Calculated properties

With r2SCAN+rVV10, we obtain for thallium(I) hexafluorophosphate [R-3, rhombohedral] a total magnetic moment per atom of 0.00 μB per atom.
Calculations on indium(III) nitride [Pbca, orthorhombic] with DFT (r2SCAN) yield a total magnetic moment per atom of 0.00 μB per atom.